AlN, Sc_Al-Zr_Al, charge -1, spin 1, about Cs symmetry, nucleus: N with 2 Al at 1.80 Å, 1 Zr at 2.09 Å and 1 Sc at 2.12 Å, 2.09 Å from the atom with the most spin
functional: r²SCAN on HSE06 geometries
∫(ρ↑ − ρ↓) dV over the atom's Voronoi cell: 0.089 electrons